Simulation summary

gas-phase dissociative electron attachment e⁻ + Ti(tBu)(OMe)3 → Ti(tBu)(OMe)2⁻ (rearranged) + OCH3 | B2GP-PLYP-D3(BJ)//ωB97X-D3(BJ) (remark: not checked against measurements; a ground state's spin is unsure) | thermochemical threshold energy at 0 K 4.47 eV
hexagonal La2O3, substitutional vanadium on the lanthanum site, charge +1, spin 1/2, about Cs symmetry, nucleus: La with 7 O at 2.36 to 2.64 Å, 4.0 Å from the atom with the most spin, mean of 2 alike | r2SCAN on HSE06 geometries | net spin on the atom (in its Voronoi cell) 0.000 electrons